Compound	Symmetry	System	Method	Atomic volume [Å³ per atom]
Rh2Al3In3	Pmc21	at 6 GPa	r²SCAN	17.4
La2TaNbN4O2	Pm	-	HSE	13.3
PtRe2Se2Te4	P-6m2	-	r²SCAN+rVV10	25.5
C2H6N10S2	P-1	at 3 GPa	PET-OMat-S+D3(BJ) (machine-learned potential)	9.3